Computed values

Within PBEsol, a (110)-oriented surface of tetragonal RuNi3Al4 (space group P4/mmm) (slab thickness = 10.4 Å) is found to have a work function Φ of 4.86 eV. Within PBEsol, a (010)-oriented surface of orthorhombic MnCoAlB2 (space group Amm2) (slab thickness = 5.8 Å) is found to have a work function Φ of 4.83 eV. Within r2SCAN, a (110) thin film of VFe2Pt3 (~8 Å thick ({110} of the parent tetragonal lattice)) (remark: doubtful) is found to have a work function Φ of 4.86 eV. A (11-20)-oriented surface of hexagonal hafnium nitride (space group P6_3/mmc) (slab thickness = 7.9 Å) was studied in r2SCAN, where its work function Φ equals 3.67 eV. Experiment gives HfN (Fm-3m) a work function of 3.7 eV. Within HSE06, the (010) surface of Sn6AsTe3S2 (space group C2/m) (12.7 Å film) is found to have a work function Φ of 4.68 eV. A (010)-oriented surface of orthorhombic gallium (space group Cmcm) (slab thickness = 12.0 Å) was studied in r2SCAN, where its work function Φ equals 4.48 eV. Measurements on Ga (phase not stated) find a work function of 4.2 eV (polycrystal or average over low-index faces). A (101)-oriented surface of tetragonal CaCu8As4 (space group I4/m) (slab thickness = 7.1 Å) was studied in r2SCAN+rVV10, where its work function Φ equals 4.77 eV. Antimony substituting for tellurium (Sb_Te) in a sheet of ordered HfS1.5Te0.5 (substitution level 1/6) was studied in HSE06, where its work function Φ equals 5.19 eV. Within PBEsol, a (10-10)-oriented surface of trigonal Y3PBi2 (space group P-3m1) (slab thickness = 10.9 Å) is found to have a work function Φ of 3.45 eV. Within PBEsol, the (110) surface of NbRu3Ge2 (space group P4/mmm) (10.6 Å film) is found to have a work function Φ of 4.52 eV. A (010)-oriented surface of monoclinic Y6AsSb5 (space group C2/m) (slab thickness = 19.3 Å) was studied in HSE06, where its work function Φ equals 4.17 eV. A (001) film of IrSbAs (about 9 Å thick (on the ordered crystal's own axes)) was studied in PBEsol, where its work function Φ equals 4.72 eV. Within PBEsol, a (10-11)-oriented surface of corundum-type vanadium sesquioxide (slab thickness = 7.9 Å) (remark: doubtful) is found to have a work function Φ of 4.18 eV. As measured, V2O3 (R-3c) has a work function of 4.9 eV (average for clean surface). A (10-10)-oriented surface of hexagonal La3RhNi2Sn3 (space group P-62m) (slab thickness = 19.2 Å) was studied in r2SCAN, where its work function Φ equals 2.63 eV. A (110)-oriented surface of tetragonal CoPdNi2 (space group P4/mmm) (slab thickness = 7.3 Å) was studied in PBEsol, where its work function Φ equals 4.99 eV. Within r2SCAN+rVV10, a (001)-oriented surface of orthorhombic Hf3NiGe2 (space group Pnma) (slab thickness = 10.2 Å) is found to have a work function Φ of 4.32 eV.